Calculated properties

Crystal; Space group; System; Functional; Remark; Result
barium iron niobium oxide Ba2FeNbO6; P4/mmm; +3% biaxial strain in the (001) plane, other dimensions held; LDA+U; not the ground state; "electronic DOS in a window of about ±0.2 eV centered on the Fermi energy 0.045 states/eV per atom; near-EF spin polarization 49.91 %; largest local spin magnetic moment μ_spin 4.239 Bohr magnetons; energy difference ΔE with respect to the unstrained lattice 28.10 meV atom⁻¹; direction-averaged in-plane stress σip (positive for tension) 11.02 GPa"
AgCuNiSn; F-43m; +0.5% biaxial strain in the (001) plane; DFT-PBE; -; "electronic DOS in a window of about ±0.2 eV centered on the Fermi energy 0.417 states/eV per atom; average electron speed at the Fermi level 8.008 10⁵ m/s; energy difference ΔE with respect to the unstrained lattice 0.034 meV atom⁻¹"